the electron-impact fragmentation of HfOF₂ gas into the cation HfOF⁺ and the atomic anion F⁻ was studied in B2GP-PLYP-D3(BJ)//ωB97X-D3(BJ) (remark: not checked against measurements), where its thermodynamic energy threshold E_thr at 0 K equals 10.71 eV.
Within ωB97M-V//ωB97X-D3(BJ), the gas-phase electron-impact dissociative ionization e + NCO → CN⁺ + O + 2e (parent molecule: the neutral radical of the isocyanato ligand) (remark: not checked against measurements) is found to have a thermodynamic energy threshold E_thr at 0 K of 20.01 eV.
Within r²SCAN-D4//ωB97X-D3(BJ), the gas-phase dissociative electron attachment e⁻ + Cu(acac)(PH3) → Cu(PH3) + acac⁻ (acac: acetylacetonato) (remark: not checked against measurements) is found to have a thermodynamic energy threshold E_thr at 0 K of 1.67 eV.
the gas-phase electron-impact dissociative ionization e + CHF₂CF₂CHF₂ → CHF₂CFCHF₂⁺ + F + 2e (parent molecule: 1,1,2,2,3,3-hexafluoropropane) was studied in ωB97M-V//ωB97X-D3(BJ), where its thermodynamic energy threshold E_thr at 0 K equals 14.33 eV.
Within ωB97M-V//ωB97X-D3(BJ), dissociative electron ionisation of an isolated WCl molecule into W⁺, neutral Cl and 2 outgoing electrons (remark: not checked against measurements; includes a large, rough spin-orbit shift) is found to have a thermodynamic energy threshold E_thr at 0 K of 11.86 eV.
Within ωB97M-V//ωB97X-D3(BJ), the gas-phase dissociative electron attachment e⁻ + TaCl4(dmp) → TaCl3(dmp)⁻ + Cl (dmp: 3-dimethylaminopropyl) (remark: not checked against measurements) is found to have a thermodynamic energy threshold E_thr at 0 K of 2.54 eV.
Within r²SCAN-D4//ωB97X-D3(BJ), the gas-phase electron-impact dissociative ionization e + MoCl₃I → MoCl₃⁺ + I + 2e (remark: not checked against measurements) is found to have a thermodynamic energy threshold E_thr at 0 K of 11.15 eV.
Within B2GP-PLYP-D3(BJ)//ωB97X-D3(BJ), the gas-phase dissociative ionization e⁻ + MoO2(acac) → MoO(acac) + O⁺ + 2 e⁻ (acac: acetylacetonato) (remark: not checked against measurements; a ground state's spin is unsure) is found to have a thermodynamic energy threshold E_thr at 0 K of 20.33 eV.
the gas-phase dissociative ionization e⁻ + MeCpH → MeCp + H⁺ + 2 e⁻ (parent molecule: 1-methylcyclopentadiene) was studied in B2GP-PLYP-D3(BJ)//ωB97X-D3(BJ) (remark: this method's mean absolute error is over its lab check's limit), where its thermodynamic energy threshold E_thr at 0 K equals 16.93 eV.
Within PBE0-D3(BJ)//ωB97X-D3(BJ), gas-phase negative ion formation via e⁻ + SnCl₃(OCH₂CF₃) → SnCl₂(OCH₂CF₃)⁻ + Cl (remark: not checked against measurements) is found to have a thermodynamic energy threshold E_thr at 0 K of -0.61 eV.
Within ωB97M-V//ωB97X-D3(BJ), the gas-phase dissociative ionization e⁻ + InMe(SiH3) → InMe⁺ + SiH3 + 2 e⁻ (remark: not checked against measurements) is found to have a thermodynamic energy threshold E_thr at 0 K of 8.54 eV.
Within CCSD(T)//ωB97X-D3(BJ), Sb⁻ formation via the gas-phase ion-pair process Sb(SiH₃) + e → Sb⁻ + SiH₃⁺ + e (remark: not checked against measurements) is found to have a thermodynamic energy threshold E_thr at 0 K of 9.18 eV.
the electron-impact fragmentation of GaFCl₂ gas into the cation GaFCl⁺ and the atomic anion Cl⁻ was studied in CCSD(T)//ωB97X-D3(BJ) (remark: not checked against measurements), where its thermodynamic energy threshold E_thr at 0 K equals 9.26 eV.
Cl⁺ fragment ion production via e⁻ + GeHFCl₂ → GeHFCl + Cl⁺ + 2e⁻ in the gas phase was studied in B2GP-PLYP-D3(BJ)//ωB97X-D3(BJ) (remark: not checked against measurements), where its thermodynamic energy threshold E_thr at 0 K equals 16.90 eV.
the gas-phase dissociative electron attachment e⁻ + Ni(EtCp)F → Ni(EtCp)⁻ + F was studied in PBE0-D3(BJ)//ωB97X-D3(BJ) (remark: not checked against measurements; a ground state's spin is unsure), where its thermodynamic energy threshold E_thr at 0 K equals 4.50 eV.
the gas-phase ion-pair process e⁻ + BCl₂(NH₂) → BCl₂⁺ + NH₂⁻ + e⁻ was studied in CCSD(T)//ωB97X-D3(BJ) (remark: not checked against measurements), where its thermodynamic energy threshold E_thr at 0 K equals 12.37 eV.